GGA-PBE run on Na2CdPb (F-43m), (110) surface, 8.0 Å film finished: mean nearest-neighbor separation = 3.170 Å, separation of the film's two opposite outermost atomic planes = 7.126 Å, min. internuclear distance = 3.040 Å